DFT results

DFT-r2SCAN predicts that the (001) facet of L10 TiGa (top layer Ti, then Ga) has a workfunction of 4.64 eV. DFT-r2SCAN gives the (0001) facet of CePdTl in P$\bar{6}$2m (top layer Ce$_3$Pd, then Pd$_2$Tl$_3$) a workfunction of 2.81 eV. DFT-r2SCAN predicts that the (010) surface of La2AgSi2 in C2/m (ending in La2AgSi2 over La2AgSi2) has a workfunction of 3.37 eV. r²SCAN+rVV10 gives the (0001) surface of CuGeAsTe in R3m (ending in As over Ge) a workfunction of 4.83 eV. DFT-r2SCAN predicts that the (101) surface of EuRu2Si2 in I4/mmm (ending in half a plane of Eu over Ru) has a workfunction of 3.39 eV. DFT-r2SCAN predicts that a (111)-oriented surface of Au1 Mn3 N1 in Pm-3m (top layer N, then Mn3Au) has a workfunction of 4.88 eV. DFT-r2SCAN gives the (10$\bar{1}$1) facet of HfTiAs$_2$ in P6$_3$mc (top layer As, then Hf and As) a workfunction of 4.23 eV. DFT-r2SCAN gives the (110) facet of ZrTi$_2$Ga$_4$ in I4/mmm (top layer Ga, then 2 Ti) a workfunction of 4.53 eV. DFT-r2SCAN gives the (111) facet of Heusler Co$_2$TiSn (top layer Co, then Sn) a workfunction of 3.58 eV. DFT-r2SCAN predicts that the (10$\bar{1}$0) facet of SrNi$_2$Al$_9$ in P6/mmm (top layer 2 Al, then Ni) has a workfunction of 3.96 eV. DFT-r2SCAN gives the (0001) facet of CaPt$_3$Ga$_2$ in P6/mmm (top layer 3 Pt, then CaGa$_2$) a workfunction of 5.02 eV. r²SCAN+rVV10 predicts that the (10$\bar{1}$1) facet of wurtzite indium bismuthide (top layer a half layer of In, then In and Bi) has a workfunction of 4.44 eV. DFT-r2SCAN gives the (101) surface of Ba2PdO2F2 in I4/mmm (ending in PdO over F) a workfunction of 4.98 eV. r²SCAN+rVV10 predicts that the (110) facet of anti-Th3P4-type Pr$_4$Bi$_3$ (top layer Bi, then Pr) has a workfunction of 3.72 eV. DFT-r2SCAN predicts that the (100) facet of NbPt$_2$Zn in P4/mmm (top layer a half layer of Pt, then NbZn) has a workfunction of 4.75 eV. DFT-r2SCAN gives the (101) facet of La$_2$Co$_3$NiP$_4$ in P$\bar{4}$m2 (top layer a half layer of La, then NiP) a workfunction of 2.70 eV. DFT-r2SCAN gives the (10$\bar{1}$1) facet of La$_7$Pt$_3$ in P6$_3$mc (top layer 3 La, then La) a workfunction of 2.59 eV. DFT-r2SCAN gives the (101) facet of BaPtSn$_3$ in I4mm (top layer a half layer of Ba, then Sn and Pt) a workfunction of 2.83 eV. DFT-r2SCAN gives a (101)-oriented surface of P2 Pr1 Rh2 in P4/nmm (top layer a half layer of Pr, then RhP) a workfunction of 2.92 eV. DFT-r2SCAN gives the (101) facet of Nd$_5$Ga$_3$ in I4/mcm (top layer Nd, then Ga) a workfunction of 2.91 eV. r²SCAN+rVV10 gives the (100) facet of USbTe in P4/nmm (top layer a half layer of USbTe, then USbTe) a workfunction of 4.23 eV. DFT-r2SCAN gives the (001) facet of TiV$_2$C in Cmcm (top layer TiC, then V) a workfunction of 2.91 eV. DFT-r2SCAN gives the (10$\bar{1}$0) facet of LaAuGe in P6$_3$mc (top layer Au (out of AuGe), then Ge (out of AuGe) and 2 La) a workfunction of 3.92 eV. r²SCAN+rVV10 predicts that the (010) facet of Ag$_2$HgGeTe$_2$Se$_2$ in Fmm2 (top layer HgGeSe$_2$, then Te) has a workfunction of 5.37 eV.